amorphous Ga-Zn-O with Ga:Zn = 1:5, O atom (neighbours Ga at 1.87 Å (which has 4 O), Zn at 1.89 Å (3 O), Zn at 1.99 Å (4 O), Zn at 2.37 Å (4 O); 2.66 Å from the defect) at an O vacancy (charge +2; the missing O was bonded to 1 Ga and 2 Zn; nearest metals Zn at 2.2 Å, Zn at 2.3 Å, Ga at 2.7 Å, Ga at 3.1 Å and Zn at 3.3 Å) | LAK on r²SCAN geometries (remark: such values missed their lab check; a learned potential made the glass; includes a lasting rearrangement of the glass) | nuclear quadrupole coupling constant C_Q of ¹⁷O: 3.46 MHz | EFG asymmetry parameter η: 0.38
(10-10)-oriented GaN functionalized with a single NH2 at every surface Ga site and a single H at every surface N site, reaction N-GaMe2* + N → N-GaMe(CH2)* + NH (hydrogen abstraction by a radical; following N-H* + GaMe3 → N-GaMe2* + CH4; the grafted Ga is bonded to one N and one NH2 of the surface), simulation cell of area 0.99 nm² | rev-vdW-DF2//r²SCAN+rVV10 (remark: not checked against measurements) | energy barrier relative to the adsorbed reactants: 0.65 eV | ΔETS (vs. separated reactants): 0.55 eV | reverse barrier height measured from the adsorbed product state: 0.03 eV | maximum rise in energy from any state to a later one on the full reaction and desorption profile: 0.85 eV